First-principles data

We ran r2SCAN on CuIn4 [I4/mmm] and found that its electronic density of states near the Fermi level (within about 0.2 eV) is 0.383 states/eV per atom.
When Mo2Ti [Fmmm, orthorhombic] is calculated with rSCAN, the electronic density of states near the Fermi level (within about 0.2 eV) is 0.943 states/eV per atom and the ⟨vF⟩ is 4.905 10⁵ m/s.
When GaAlNAs [R3m] is calculated with LDA, the electronic density of states near the Fermi level (within about 0.2 eV) is 0.133 states/eV per atom.
We ran PBEsol+SOC on hcp gold [P63/mmc, hexagonal] (biaxially strained by +0.8% in the (11-20) plane) (remark: doubtful) and found that its electronic density of states near the Fermi level (within about 0.2 eV) is 0.337 states/eV per atom.
When AlBa2Se6Ta [P4/mmm, tetragonal] is calculated with PW91, the electronic density of states near the Fermi level (within about 0.2 eV) is 0.221 states/eV per atom.
When Co3Fe2Pt3 [P4mm, tetragonal] is calculated with r2SCAN, the electronic density of states near the Fermi level (within about 0.2 eV) is 0.598 states/eV per atom, the spin polarization P close to the Fermi level is -45.83 % and the highest spin magnetic moment among all atomic sites is 3.179 Bohr magnetons.
When WMo [Cmmm] is calculated with PBE, the electronic density of states near the Fermi level (within about 0.2 eV) is 0.537 states/eV per atom and the ⟨vF⟩ is 7.568 10⁵ m/s.
We ran PBE on RbTiOSe [Pmm2] and found that its electronic density of states near the Fermi level (within about 0.2 eV) is 0.449 states/eV per atom, its ⟨vF⟩ is 1.725 10⁵ m/s, its spin polarization P close to the Fermi level is 98.11 % and its highest spin magnetic moment among all atomic sites is 0.802 Bohr magnetons.
We ran LDA on zirconium(III) chloride [P63/mcm, hexagonal] (uniaxial strain ∥ [1-100]: +0.75%) (remark: doubtful) and found that its electronic density of states near the Fermi level (within about 0.2 eV) is 0.374 states/eV per atom.
We ran WC on Cu2MnSn [Cmcm] (-2.25% biaxial strain in the (100) plane) and found that its electronic density of states near the Fermi level (within about 0.2 eV) is 0.507 states/eV per atom, its spin polarization P close to the Fermi level is -28.37 % and its highest spin magnetic moment among all atomic sites is 3.406 Bohr magnetons. In the lab, unstrained Cu2MnSn (Heusler, Fm-3m) shows an ordered moment of 4.1 μB (for Mn).
When CrSSe [P3m1, trigonal] is calculated with PBEsol, the electronic density of states near the Fermi level (within about 0.2 eV) is 0.574 states/eV per atom, the ⟨vF⟩ is 3.332 10⁵ m/s, the spin polarization P close to the Fermi level is 75.76 % and the highest spin magnetic moment among all atomic sites is 2.252 Bohr magnetons.
We ran r2SCAN+rVV10 on CsCl-type nickel monoaluminide and found that its electronic density of states near the Fermi level (within about 0.2 eV) is 0.395 states/eV per atom, its ⟨vF⟩ is 7.628 10⁵ m/s, its unscreened plasma energy averaged over polarisation directions is 7.355 eV and its product of resistivity and electron mean free path, averaged over directions is 7.253 10⁻¹⁶ Ω m².
When FeNiPdPt [Pmmm, orthorhombic] (4 GPa) is calculated with PBE, the electronic density of states near the Fermi level (within about 0.2 eV) is 0.865 states/eV per atom, the ⟨vF⟩ is 3.004 10⁵ m/s, the spin polarization P close to the Fermi level is -58.54 % and the highest spin magnetic moment among all atomic sites is 3.160 Bohr magnetons.
When iron palladium [R-3m, rhombohedral] (biaxially strained by -2% in the (0001) plane) is calculated with PBE, the electronic density of states near the Fermi level (within about 0.2 eV) is 0.752 states/eV per atom, the ⟨vF⟩ is 4.273 10⁵ m/s, the spin polarization P close to the Fermi level is -61.76 % and the highest spin magnetic moment among all atomic sites is 2.877 Bohr magnetons. When unstrained FePd (CuAu type, P4/mmm) is measured, the ordered moment is 2.9 μB (for Fe, ordered state).
When HfZrPt6B [P4mm] is calculated with PBEsol, the electronic density of states near the Fermi level (within about 0.2 eV) is 0.303 states/eV per atom.
When Li2MoO4Zr [P-6m2, hexagonal] ((0001)-plane biaxial strain: +3%, cell clamped out of plane) is calculated with PBE, the electronic density of states near the Fermi level (within about 0.2 eV) is 0.518 states/eV per atom.
We ran r2SCAN on KLaNbO6Ru [F-43m, cubic] (uniaxial strain ∥ [111]: +3%) and found that its electronic density of states near the Fermi level (within about 0.2 eV) is 0.263 states/eV per atom and its highest spin magnetic moment among all atomic sites is 0.807 Bohr magnetons.
We ran PBEsol on BaCaNb2O6 [P4/mmm, tetragonal] (biaxially strained by +1.5% in the (110) plane) and found that its electronic density of states near the Fermi level (within about 0.2 eV) is 0.254 states/eV per atom, its elastic strain energy is 4.885 meV atom⁻¹ and its average in-plane normal stress (+ tensile, − compressive) is 4.209 GPa.
When TaTi [Cmmm, orthorhombic] (biaxially strained by +1% in the (001) plane) is calculated with PBE, the electronic density of states near the Fermi level (within about 0.2 eV) is 1.740 states/eV per atom and the ⟨vF⟩ is 3.604 10⁵ m/s.
When GeNi3Pd3Si2 [P-6, hexagonal] (biaxially strained by -3% in the (0001) plane) is calculated with WC, the electronic density of states near the Fermi level (within about 0.2 eV) is 0.280 states/eV per atom and the average in-plane normal stress (+ tensile, − compressive) is -5.961 GPa.
When Au2FeNi [P4/mmm, tetragonal] is calculated with PBEsol (remark: not the ground state), the electronic density of states near the Fermi level (within about 0.2 eV) is 1.306 states/eV per atom, the spin polarization P close to the Fermi level is -74.59 % and the highest spin magnetic moment among all atomic sites is 2.989 Bohr magnetons.
When hexagonal PtSn is calculated with WC, the electronic density of states near the Fermi level (within about 0.2 eV) is 0.373 states/eV per atom and the ⟨vF⟩ is 9.547 10⁵ m/s.
We ran WC on AgCu [P3m1, trigonal] and found that its electronic density of states near the Fermi level (within about 0.2 eV) is 0.288 states/eV per atom and its ⟨vF⟩ is 11.17 10⁵ m/s.
We ran WC on rock-salt terbium(III) nitride (remark: doubtful) and found that its electronic density of states near the Fermi level (within about 0.2 eV) is 0.819 states/eV per atom and its spin polarization P close to the Fermi level is -82.08 %.
We ran PBEsol on Pd3PtRu2Si3 [Amm2, orthorhombic] (biaxially strained by -1% in the (001) plane) and found that its electronic density of states near the Fermi level (within about 0.2 eV) is 0.553 states/eV per atom, its elastic strain energy is 1.829 meV atom⁻¹ and its average in-plane normal stress (+ tensile, − compressive) is -1.921 GPa.
When LuAuGe [P63mc] (-1% uniaxial strain along [0001]) is calculated with optB88-vdW (remark: doubtful), the electronic density of states near the Fermi level (within about 0.2 eV) is 0.153 states/eV per atom.
We ran vdW-DF-cx on MoCo2B4 [Immm] (+3% biaxial strain in the (010) plane) and found that its electronic density of states near the Fermi level (within about 0.2 eV) is 0.289 states/eV per atom, its elastic strain energy is 26.82 meV atom⁻¹ and its average in-plane normal stress (+ tensile, − compressive) is 16.73 GPa.
We ran LDA on Ni2ReZn [Pmmm, orthorhombic] (fixed MnNi2Zn cell) and found that its electronic density of states near the Fermi level (within about 0.2 eV) is 0.965 states/eV per atom and its ⟨vF⟩ is 2.807 10⁵ m/s.
When CrGaMn2N [P4/mmm, tetragonal] is calculated with LDA, the electronic density of states near the Fermi level (within about 0.2 eV) is 0.959 states/eV per atom, the spin polarization P close to the Fermi level is 4.73 % and the highest spin magnetic moment among all atomic sites is 1.036 Bohr magnetons.
We ran PBEsol on GeIrNiSi [Pmc21, orthorhombic] (uniaxial strain ∥ [010]: -1.5%) and found that its electronic density of states near the Fermi level (within about 0.2 eV) is 0.328 states/eV per atom, its elastic strain energy is 1.356 meV atom⁻¹ and its uniaxial tensile stress (negative in compression) is -2.147 GPa.
We ran PBEsol on a two-dimensional structure of S3TaTeW and found that its electronic density of states near the Fermi level (within about 0.2 eV) is 0.491 states/eV per atom.
We ran LDA on ReS2Se2W [P3m1, trigonal] and found that its electronic density of states near the Fermi level (within about 0.2 eV) is 0.501 states/eV per atom.